DFT results

r2SCAN+rVV10 gives SrCu2Sb2O4Se2 [I4/mmm, no. 139] an oxygen electric field gradient (V_zz) of -10.8 ×10²¹ V/m², an asymmetry parameter of the electric field gradient at O of 0.98, an O quadrupolar coupling constant C_Q (absolute value) of 6.70 MHz, a position of the highest-frequency peak in the oxygen NQR spectrum of 1.78 MHz, a selenium electric field gradient (V_zz) of -11.6 ×10²¹ V/m² and an asymmetry parameter of the electric field gradient at Se of 0.00.
DFT (r2SCAN) predicts that Ti2Cu3Al [P6_3/mmc, no. 194] has a real part of the relative permittivity at 633 nm of -5.2 and an ε″(633 nm) of 18.
r2SCAN+rVV10 predicts that olivine-type Ca2GeS4 has a germanium electric field gradient (V_zz) of -1.74 ×10²¹ V/m², an asymmetry parameter of the electric field gradient at Ge of 0.35, a Ge quadrupolar coupling constant C_Q (absolute value) of 8.23 MHz and a position of the highest-frequency peak in the germanium NQR spectrum of 1.36 MHz.
r2SCAN+rVV10 gives CaLa5Se6 [C2/m] a bulk modulus B_0 of 72 GPa.
DFT (r2SCAN) predicts that Ta2RuPtSn2 [I-42d, no. 122] has an average electron effective mass of 0.33 m_e.
DFT (r2SCAN) predicts that Sr2NiPt4Sn3 [P-4m2, no. 115] has a normalized volume derivative of the magnetic moment, (V/M)(dM/dV) of 2.05 and a bulk modulus −V(∂P/∂V) of 93.9 GPa.
r2SCAN with spin–orbit coupling predicts that C11H9N3O4 [P21/m] has an electronic band gap at the r2SCAN+SOC level of 2.73 eV.
r2SCAN+rVV10 gives Mg2CdTeSe2 [Cmc2_1, no. 36] a m_e* (DOS) of 0.19 m_e, an effective conduction band density of states (300 K) of 2.1e+18 per cm³, a CB1–CB2 separation of 0.75 eV, a hole effective mass m_p* of 1.4 m_e, a hole density-of-states effective mass of 1.6 m_e and a valence band effective density of states N_v at room temperature of 5.2e+19 per cm³.